{"compound": "reaction MoH2Cp2* → MoHCp2* + H* on Mo(110) precovered with 11.4 H per nm²", "system": "lateral cell area: 1.75 nm²", "method": "rev-vdW-DF2", "remark": "this method missed its lab check on clean surfaces' barriers", "saddle-point energy with respect to the gaseous reactant [eV]": -3.02}